formula & theory & remark & result \\
\hline
single oxygen adatom supported on monolayer PtSe2 in the 1T phase & rev-vdW-DF2 & the same calculation in r2SCAN+rVV10 missed its lab check on barriers & adatom migration barrier for hopping in the most favourable direction 1.112 eV \\
a single Ir adatom on Pt(100) & r2SCAN+rVV10 & this method missed its lab check on barriers; functionals disagree on its spin & adatom migration barrier for hopping in the most favourable direction 1.440 eV; E_a for exchange with a surface atom 0.187 eV \\
Bi_1 on Rh(100) & r2SCAN+rVV10 & this method missed its lab check on barriers; the program warned about an electronic state & adatom migration barrier for hopping in the most favourable direction 0.903 eV \\
single Ni adatom on Si(100)-(2×1), with one OH and one H on each dimer, and every OH on the same side of the row & HSE06//r2SCAN+rVV10 & the same calculation in r2SCAN+rVV10 missed its lab check on barriers; it lies within the top layers, so is no ordinary adatom; the saddle lies beneath the surface & adatom migration barrier for hopping in the most favourable direction 0.722 eV \\
a single Hf adatom on bare NiAl(110) & r2SCAN+rVV10 & this method missed its lab check on barriers & adatom migration barrier for hopping in the most favourable direction 0.627 eV; surface migration energy by the hopping mechanism, second easiest direction 0.910 eV \\